Calculated properties

HSE06 predicts that substitutional O on the B site next to V_N in suspended monolayer h-BN (remark: the same atoms are lower as another defect; a charge is only barely stable; such values missed their lab check) has a (+1/0) defect level above the top of the valence band of 0.08 eV and a vacuum-referenced (+1/0) charge transition level of -6.48 eV.
r²SCAN on r²SCAN+rVV10 geometries gives a C atom (in C2F3O2; bonded to 2 O and C) of the adsorbed product of the step OH* + CF3COOH → O2CCF3* + H2O on α-cristobalite SiO2(101) with 4.9 single silanols per nm² (coverage 0.61 per nm²) (remark: the product may have lower forms) a net Bader charge of the carbon atom in the ground state of 1.76 e.
scalar-relativistic LDA predicts that an isolated Cl⁰–Sc⁰ atom pair (lowest-energy spin-unrestricted solution found) (remark: unlike r2SCAN's) has a 2M_S at R = 1 Å of 2, a 2M_S at R = 1.2 Å of 0.00 and a 2M_S at R = 2 Å of 0.00.
HSE06 predicts that fluorine substituting for oxygen in amorphous InGaZnO4 (mean over 7 sites with 1 In + 1 Ga + 1 Zn around the defect's anion, Fermi level at the conduction band minimum, against ½F2 and ½O2) (remark: a learned potential made the glass; not checked against measurements; some sites trap no further electrons; some of its traps are shallow in r2SCAN, and may ionise in a larger cell) has an E_form, charge state -1 of 0.93 eV.
a collision-limit estimate on ωB97M(2)//PBE0-D3(BJ) gives the gas-phase reaction GaCl2(NSi2H6) → GaCl2 + NSi2H6 (NSi2H6: disilylamido) (remark: not checked against measurements) a log10 of the upper limit to the high-pressure-limit rate constant (s⁻¹) at 200 °C of -23.7, a log10 of the upper limit to the high-pressure-limit rate constant (s⁻¹) at 300 °C of -16.2 and a log10 of the upper limit to the high-pressure-limit rate constant (s⁻¹) at 400 °C of -10.9.
r²SCAN+rVV10 gives monolayer NbOBr2 (NbOI2 type) (at +2% biaxial strain, in a form with the cell's two metals shifted opposite ways, on the polar form's lattice) (remark: not checked against measurements) an energy change on going from the polar form to this one of 13.69 meV per 8-atom cell.
TASK on r²SCAN geometries predicts that SiGe (F-43m) with Ga replacing 3.12% of the Si atoms (7.3×10²⁰ cm⁻³) (ordered alloy, periodically repeated neutral dopants, lattice constants fixed at the undoped r2SCAN values, no SOC) (remark: not checked against measurements) has an EV − EF of 0.319 eV and an EC − EF of 1.367 eV.
r²SCAN+rVV10 gives polar orthorhombic (Pca21) HfO2 with Sc on 6.25% of the cation sites and compensating vacancies on 1.56% of the O sites ((111) film at 0% biaxial strain, one quasi-random Hf30Sc2O63 cell) (remark: not checked against measurements) an average low-frequency dielectric constant at constant strain of 20.8, a static dielectric constant normal to the film at fixed strain of 20.6, a direction-averaged optical permittivity of 4.70, an εa at fixed strain (static, long axis) of 18.5, a static dielectric constant along b at fixed strain of 22.1 and a polar-axis (c) static dielectric constant, strain-clamped of 21.8.
rev-vdW-DF2//r²SCAN+rVV10 gives S-covered Ni(100) at a coverage of 1.0 S atoms/nm², starting from the clean surface (cell area 0.96 nm²) (remark: r2SCAN+rVV10 missed its lab check on level shifts) a work function of 5.26 eV and a modification-induced work function change, ΔΦ of 0.06 eV.
r2SCAN predicts that polar orthorhombic (Pca21) Hf0.5Zr0.5O2 with Ga on 6.25% of the cation sites and compensating vacancies on 1.56% of the O sites (epitaxially strained to the (111) plane of the polar phase at +1% biaxial strain, in its own lowest-energy orientation, single Hf15Zr15Ga2O63 SQS) (remark: not checked against measurements) has a computed Eg (counting any defect levels) of 3.99 eV.
HSE06 predicts that H at an interstitial site in amorphous In-Ga oxide (In:Ga = 3:1 at. ratio) (mean over 16 sites with 3 In around the hydroxyl's O) (remark: a learned potential made the glass; not checked against measurements) has an Ea,min (single proton hop to another O, q = +1) of 0.59 eV.
RPBE-D3//r²SCAN+rVV10 predicts that CO2 adsorbate on a hydroxylated monoclinic HfO2(-111) surface with terminal and bridging OH coverages of 2.3 and 2.3 per nm², respectively (undissociated, 0.76 molecules/nm²) (remark: not checked against measurements; at best metastable, as a reacted form is lower in r2SCAN+rVV10) has an adsorption energy, defined as E(adsorbate/surface) − E(surface) − E(free adsorbate) of -0.17 eV.
r2SCAN predicts that the fcc Cu(111) / hcp Ru(0001) junction (the lowest in energy of 3 small samples, listed from the bottom up, matched at 13:12 surface cells, strained by up to 1.4%, each crystal's close-packed rows turned from the last one's by 16°, with about 25% of the atoms exchanged at random between the two interfacial planes) (remark: the mixing is imposed, and needn't be stable) has an areal Bader charge density of the bottom Cu of 0.7 e/nm² and a Bader charge transfer per unit area, top Ru (positive when this Ru donates electrons) of -0.7 e/nm².
optB88-vdW//rev-vdW-DF2 predicts that the reaction CH2CH* → CH2* + CH* on Al-terminated θ-CuAl2(001) (remark: the same calculation in rev-vdW-DF2 missed its lab check) has an Ea from the adsorbed reactant of 1.56 eV.
LDA predicts that wurtzite AlN with 25% Ca and 25% Zr on the cation sublattice (stress-free, single Al24Ca12Zr12N48 special quasirandom structure, collective polarization reversal through the hexagonal-BN-like intermediate) (remark: the same calculation in r2SCAN+rVV10 missed its lab check; real films switch at far lower fields) has a homogeneous-switching coercive field from the path's steepest slope, forward of 8.6 MV/cm and a homogeneous-switching coercive field from the path's steepest slope, backward of 9.0 MV/cm.
HSE06 predicts that H interstitial (H_i) near the interface, m-HfO2(001) on a-SiO2 (1.5 Å into the amorphous SiO2 from interface 1, bonded to 1 O at charge +1, bonded to 1 Si at charge -1, Fermi level at the VBM of monoclinic HfO2, against H2 molecules) (remark: one site in one model; not checked against measurements) has an E_form(q = +1) of -3.53 eV and an E_form(q = -1) of 4.66 eV.
r2SCAN gives Ni diffusing interstitially in hexagonal Ti5Si3 [P63/mcm] a Ni magnetic moment in the lowest-energy configuration of 0.0 Bohr magnetons, a ΔV_rel (ground state) of 10.7 Å³ and a d_min(Ni-Ti) in the lowest-energy configuration of 2.17 Å.
ωB97M-V with measured sublimation enthalpies gives the reaction Ru(Me-amd)2(CO)2(g) + 10 H2O(g) → Ru(s) + 6 CO2(g) + 4 HCN(g) + 17 H2(g) (Me-amd: N,N'-dimethylacetamidinate) (remark: this method missed its lab check) a heat of reaction at 298 K (ΔH) of 9.16 eV.
r²SCAN+rVV10 gives the etch step (*Si)SiF3 + H2O(g) → *SiH + SiF3(OH)(g) (H2O breaking the last Si-Si back bond) on Si(111) with one H on each top Si atom (cell area 1.15 nm²) (remark: not checked against measurements) an E_ads before reaction (negative = bound) of -0.21 eV, a reaction energy from the separated reactants to the separated products of -0.90 eV, a reaction energy from the separated reactants to the adsorbed products, before desorption of -1.11 eV and an energy of the desorbed gaseous product relative to its adsorbed state of 0.21 eV.
r²SCAN+rVV10 gives wurtzite ZnO with Ca on 8.33% of the cation sites (stress-free, one quasi-random Zn44Ca4O48 cell) a density of 5.455 g/cm^3, an effective polar phonon frequency perpendicular to c of 402 cm^-1 and an effective frequency of polar phonons polarized along c of 368 cm^-1.
B3LYP-D4/C-PCM gives the second intermediate in the aqueous cleavage of the Si-N bond of Si(NHSiH3)(OSiH3)(OH)-NHSiH3 (a cluster model of silicon oxynitride) by HF with H3O⁺ (3 further explicit waters, etchant at 1 mol/L, its parts already together, associative path; at this point: adduct) a Si-N bond distance (bond to the leaving group) of 1.752 Å, an internuclear separation R(Si–F) of the new bond of 1.716 Å and a ∠(new ligand–central atom–leaving group) of 91 degrees.
r2SCAN predicts that Si on Ga's site near the interface of amorphous SiO2 on amorphous InGaZnO4 (2.5 Å into the amorphous InGaZnO4 from interface 1) (remark: one site in one model; shallow levels aren't counted) has a stable charge q between the valence and conduction band edges of a-InGaZnO4 of 1 e.
optB88-vdW//r²SCAN+rVV10 gives the reaction N-H* + Hf(MeCp)2Me(OMe) → N-Hf(MeCp)2(OMe)* + CH4 (Hf(MeCp)2Me(OMe) = methoxo(methyl)bis(methylcyclopentadienyl)hafnium) on amorphous Si3N4 surface with 4.3 NH2 nm⁻² and 4.3 NH nm⁻² (supercell area of 1.16 nm²) (remark: r2SCAN+rVV10 missed its lab check on barriers; its edge-sharing tetrahedra may be unusually reactive; one patch of a glass that a learned potential made; the slab has a lower form) an activation energy Ea referenced to the adsorbed state of 1.08 eV and a saddle-point energy relative to the isolated reactants of -0.15 eV.
PBE0-D3(BJ)//ωB97X-D3(BJ) predicts that gaseous Ga(SiH3) (name: (silyl)gallium) (remark: not checked against measurements) has a vertical ionisation energy (VIE) of 7.63 eV, an adiabatic ionization energy (AIE) of 7.34 eV, an EA_vert of 0.60 eV, an electron affinity E(optimized neutral) − E(optimized anion) of 0.69 eV and a vertical electron detachment energy of the anion of 0.72 eV.